Computed values

chalcopyrite zinc tin diarsenide, Cd at the Sn position, 1 of 10 replaced; HSE06; calculated maximum bandgap in the neighbourhood of the Fermi energy 0.602 eV; calculated occupied-unoccupied gap 0.000 eV; vs expt.: undoped ZnSnAs2 (I-42d): band gap = 0.7 eV
Zr<sub>5</sub>Sb<sub>3</sub>P in P6<sub>3</sub>/mcm; HSE06; electronic density of states near the Fermi level (within about 0.4 eV) 0.469 states/eV per atom
WTa<sub>5</sub> in P4/mmm, (1 1 0) surface plane, 6.9 Å slab; HISS; work function φ 4.99 eV
VWAl in P3m1, (11-20) surface, 4.3 Å film; vdW-DF-C09; electronic density of states near the Fermi level (within about 0.2 eV) 0.924 states/eV per atom
rocksalt barium polonide; r2SCAN+D4+SOC; calculated direct gap E<sub>g</sub>,dir 1.577 eV
InAl3P3As in Pm; r2SCAN; compression modulus 81 GPa
Sc<sub>4</sub>GeS<sub>2</sub> in P2<sub>1</sub>/m; r2SCAN; lattice parameter a 3.734 Å; lattice parameter b 12.18 Å; c 6.263 Å
Zn<sub>7</sub>S<sub>6</sub>Se in Imm2, neutral Zn monovacancy (site 2 of 4), 28-atom host supercell, chemical potentials taken from the elemental phases; r2SCAN; formation enthalpy 4.61 eV